Calculated properties

- Pb3CdSSe3 (010) surface [Cm, #8], d_slab = 4.2 Å: HSE CBM depth below vacuum 2.85 eV
- Hf3ZrC2N2 [P4mm, #99], phosphorus-on-carbon substitution (PC) (next to 5 Hf and 1 Zr), substitution level 1/8: GGA-PBEsol unit-cell edge length a 3.256 Å, cell parameter along the c axis 9.225 Å, ⟨d⟩ from the doped site to its 6 NNs 2.417 Å, relative change in volume per atom 2.677 %